Simulation summary

PBEsol + defect scattering theory gives cubic Al3Zr (Pm-3m) (remark: not checked against measurements; this defect holds the excess only above a site fraction of about 4e-05 at 400 °C) a ρ0 per at.% excess Zr (dilute limit, Zr_Al antisites) of 18.4 μΩ cm.